Formula, Symmetry, System, Functional, Result
RbLiO(110), No. 62, 9.2 Å film, EV93, ionisation energy 1.86 eV
NbNiAl2(100), No. 119, 7.5 Å film, MS1, E_vac − EF 3.98 eV
D022 VAl3, I4/mmm, "Pt substituting for Al (site 1 of 2), 1 in 27", vdW-DF3-opt2, electronic density of states near the Fermi level (within about 0.4 eV) 0.463 states/eV per atom
Nb4Sn3(101), No. 139, 7.0 Å film, DFT-HSE06, electronic density of states near the Fermi level (within about 0.2 eV) 0.456 states/eV per atom